DFT results

- orthorhombic LaNiAl₄ intermetallic [No. 63]: DFT (r2SCAN) bare intraband plasma frequency ħω_p 4.05 eV, lowest principal unscreened plasma frequency 3.11 eV, lowest plasmon excitation energy 14.56 eV, plasmonic quality factor −ε_1/ε_2 at 633 nm 0.07, opaque-surface solar absorptance α_sol 39 %, visible light transmittance of a 10 nm film 19 %